Computed values

According to rev-vdW-DF2, Al(CH₃)₂Cl on the Al-terminated (110) surface of D0₂₃ ZrAl₃ (remark: some starts fell apart, so it may be short-lived) has a shortest Al-Al bond length at the adsorbate/surface interface of 2.71 Å, a minimum bond length from adsorbed-species aluminum to surface zirconium of 2.90 Å, a minimum bond length from adsorbed-species carbon to surface aluminum of 2.15 Å, a minimum bond length from adsorbed-species chlorine to surface aluminum of 2.38 Å, a r_max(Al–C), adsorbate-internal bonds of 2.29 Å and an Al–Cl bond length in the adsorbate of 2.40 Å. According to rev-vdW-DF2, surface-bound Al(CH₃)F₂ on aluminum-terminated NiAl(100) has a shortest Al-Al bond length at the adsorbate/surface interface of 2.83 Å, a minimum bond length from adsorbed-species fluorine to surface aluminum of 1.83 Å, an Al–C bond length in the adsorbate of 1.95 Å, a C–H bond length in the adsorbate of 1.10 Å and an Al–F bond length in the adsorbate of 1.88 Å.